Calculated properties

With RPBE, we obtain for the (110) surface of orthorhombic CoPd$_2$Ni (Pmm2) (10.6 Å film) a work function of 4.82 eV.

Calculations on the (100) surface of tetragonal LaNi$_2$SnSi (I4mm) (8.5 Å film) with r2SCAN yield a work function of 3.89 eV.

Calculations on an isolated sheet of rhombohedral GeBiSbSe$_4$ (R3m) (2 layers) with LDA (remark: doubtful) yield a work function of 5.70 eV.

With PBEsol, we obtain for the (110) surface of monoclinic TiW$_6$ (C2/m) (13.0 Å film) a work function of 4.59 eV.

With optB86b-vdW, we obtain for an isolated sheet of monoclinic ordered Sn$_{0.5}$Ge$_{0.5}$Se$_2$ (P2/m) (4 layers) a work function of 5.83 eV.

In experiments on TiSi2 (Fddd), the work function is 3.95 eV. With AM05, we obtain for the (001) surface of C54 TiSi2 (Fddd) (6.4 Å film) a work function of 3.57 eV.

With PBEsol, we obtain for the (100) surface of orthorhombic Ag$_2$CuSn (Pmn2$_1$) (6.9 Å film) a work function of 4.54 eV.

Calculations on the (11$\bar{2}$0) surface of rhombohedral HfTaC$_2$ (R$\bar{3}$m) (9.7 Å film) with r²SCAN+SOC yield a work function of 3.68 eV.

With PBEsol, we obtain for the (10$\bar{1}$0) surface of trigonal PtCdAl$_2$ (P$\bar{3}$m1) (14.2 Å film) a work function of 4.11 eV.

Calculations on the (110) surface of tetragonal Li$_2$CaSi (P4/mmm) (5.0 Å film) with PBEsol+D3(BJ) yield a work function of 3.03 eV.

Calculations on the (100) surface of YInN2 (P4/nmm) (8.6 Å film) with PBE yield a work function of 3.80 eV.

With LDA, we obtain for the (110) surface of cubic HfPdAl (F$\bar{4}$3m) (8.7 Å film) a work function of 4.16 eV.